DFT (r2SCAN) predicts that Na2PdF5 (space group C2/m) (start: r²SCAN) has a band gap of the r2SCAN run from which G0W0 starts of 1.20 eV. DFT (r2SCAN) gives Ruddlesden-Popper Sr3Fe2O6 (start: r²SCAN) a band gap of the r2SCAN run from which G0W0 starts of 1.87 eV. DFT (r2SCAN) gives TiV2O4 (space group Fd-3m) (start: r²SCAN) a band gap of the r2SCAN run from which G0W0 starts of 0.87 eV. DFT (r2SCAN) gives CsFeO2 (space group Fd-3m) (start: r²SCAN) a band gap of the r2SCAN run from which G0W0 starts of 3.03 eV. DFT (r2SCAN) predicts that NiWO4 (space group P2/c) (start: r²SCAN) has a band gap of the r2SCAN run from which G0W0 starts of 2.23 eV. DFT (r2SCAN) gives LiLa2FeO6 (space group R-3) (start: r²SCAN) a band gap of the r2SCAN run from which G0W0 starts of 1.46 eV. DFT (r2SCAN) gives Cs2NiO2 (space group I4/mmm) (start: r²SCAN) a band gap of the r2SCAN run from which G0W0 starts of 2.17 eV. DFT (r2SCAN) gives trirutile Cr2WO6 (start: r²SCAN) a band gap of the r2SCAN run from which G0W0 starts of 1.22 eV.